Computed values

Formula  Space group  System  Method  Remark  Result  observed
LaAgHgAs2  P3m1  -  r2SCAN+rVV10  -  net moment 0.00 μB per atom  -
europium(III) bromide  #63  -  DFT-r2SCAN  -  density 5.20 g/cm³; energy above competing phases 28 meV/atom; cohesive energy 3.38 eV/atom; states at Fermi level 0.81 per eV per atom  density = 5.4 g/cm³ (orthorhombic)
Mg₃Cr₂N₆  #1  -  DFT-r2SCAN  -  energy of formation -0.57 eV per atom  -
ErB₂C₂  #127  -  DFT-PBE  -  density 7.08 g/cm³; energy above competing phases -1 meV/atom; states at Fermi level 0.17 per eV per atom  -
Co₄I₃Br₉  #148  -  r2SCAN+rVV10  -  volume 26.0 Å³ per atom  -
LuCuSe₂  #122  -  DFT-r2SCAN  -  volume 25.7 Å³ per atom  -
arsenic trisulfide  #213  -  DFT-r2SCAN  -  density 1.87 g/cm³; energy above competing phases 41 meV/atom; cohesive energy 3.05 eV/atom  As2S3 (phase not stated): density = 3490 kg/m³, cohesive energy = 3.32 eV per atom (heats of formation)
LiCu₂TaSe₄  #121  -  r2SCAN+rVV10  -  computed least direct gap 2.18 eV  -
LiMg2Tl  Fm-3m  -  DFT-r2SCAN  -  density 5.24 g/cm³; cohesive energy 1.92 eV/atom; states at Fermi level 0.23 per eV per atom  -
K₂FeO₃  #15  -  r2SCAN+U  -  largest atomic moment 3.12 μB; magnetisation 0.00 T; lead of parallel spins over the best other order -61.7 meV per magnetic atom  -
AgFeSiO₄  #82  -  r2SCAN+rVV10  -  energy of formation -1.87 eV per atom  -
CsFeO₂  #62  -  r2SCAN+U  -  density 4.86 g/cm³; energy above competing phases -108 meV/atom  -
CsBiSe₂  #166  -  r2SCAN+rVV10  -  net moment 0.00 μB per atom  -
Na₂MgMnSe₄  #11  -  DFT-r2SCAN  -  volume 21.9 Å³ per atom  -
NbNiAs₂  #62  -  DFT-PBE  -  density 7.99 g/cm³; energy above competing phases -13 meV/atom; cohesive energy 4.92 eV/atom; states at Fermi level 0.42 per eV per atom  -
Ti₂FeCoAs₂  #71  -  DFT-r2SCAN  -  net moment 0.62 μB per atom  -
CuTcO4  I-4  -  DFT-r2SCAN  -  net moment 0.00 μB per atom  -
EuAg₅  #191  -  DFT-r2SCAN  -  bulk modulus 74 GPa  -
ThFe8Al4  I4/mmm  -  DFT-r2SCAN  -  volume 14.3 Å³ per atom  -
IrZnGa₂  #136  -  DFT-r2SCAN  -  net moment 0.00 μB per atom  -
Zr₂N₂Se  #194  -  DFT-HSE06  -  computed least direct gap 2.49 eV  -
Y2MgO2Br4  P21/m  -  DFT-HSE06  -  computed band gap 5.24 eV  -
sodium hexafluorocobaltate(III)  #148  no spin  r2SCAN+U  -  volume 12.6 Å³ per atom  -
FeTa₃S₆  #182  -  DFT-r2SCAN  the magnetic order is undecided  largest atomic moment 3.20 μB; magnetisation 0.23 T; size of the spin polarisation at Fermi level 13 %; lead of parallel spins over the best other order 3 meV per magnetic atom  -